Simulation summary

[HSEsol] CdAlGeN3 [P21]: formation energy = -0.60 eV atom⁻¹
[r²SCAN+U] TlFeO2 [R-3c]: formation energy = -1.35 eV atom⁻¹
[r2SCAN] Ba3Ga3Al2Si [P-6m2]: formation energy = -0.46 eV atom⁻¹
[HSE06] Al(CO3)(OH) [Cc]: formation energy = -1.93 eV atom⁻¹
[PBE] MnCoSi2 [Pmn21]: formation energy = -0.37 eV atom⁻¹
[r²SCAN+rVV10] HgAu2SnSe4 [I-4]: formation energy = -0.20 eV atom⁻¹
[PBE] GeAs2Te4 [R-3m]: formation energy = -0.02 eV atom⁻¹
[r2SCAN] RbCuF4 [Pmmn]: formation energy = -2.21 eV atom⁻¹